| Crystal | Case | Theory | Remark | Result |
|---|---|---|---|---|
| clean rutile TiO₂(110) slab | ordered monolayer of the alcohol C4H10O (R-OH → RO* + H*, R = butyl, H* on a surface anion), coverage 5.23 molecules nm⁻², 2 per surface cell | optB88-vdW on rev-vdW-DF2 geometries | not checked against measurements; sensitive to the slab's thickness; not every molecule is bonded to the surface; protons moved, so the layer isn't quite the equation's product | reaction energy per molecule relative to the uncoated surface and gas-phase molecules (negative = favorable) -1.36 eV |
| bare ZrN(100) | ordered monolayer of the carboxylic acid C11H5F17O2 (R-COOH → RCOO* + ½ H2, R = 1H,1H,2H,2H-perfluorodecyl), 2.73 molecules per nm², 2 per cell | BEEF-vdW on rev-vdW-DF2 geometries | not checked against measurements | reaction energy per molecule relative to the uncoated surface and gas-phase molecules (negative = favorable) -3.55 eV; work function of the bare surface 2.71 eV |
| Ta-terminated (0001) face of θ-TaN | ordered monolayer of the phosphonic acid C4H11O3P (R-PO(OH)2 → RPO3H* + ½ H2, R = butyl), coverage 4.48 molecules nm⁻², 1 per surface cell | r²SCAN+rVV10 on rev-vdW-DF2 geometries | not checked against measurements; the uncoated surface has a lower, rebuilt form | reaction energy per molecule relative to the uncoated surface and gas-phase molecules (negative = favorable) -3.53 eV |
| bare tetragonal SrTiO3(001), SrO-ended | ordered monolayer of the amine C4H11N (R-NH2 → RNH2*, R = butyl), 3.3 molecules per nm², 1 per cell | BEEF-vdW on rev-vdW-DF2 geometries | not checked against measurements | reaction energy per molecule relative to the uncoated surface and gas-phase molecules (negative = favorable) -0.66 eV |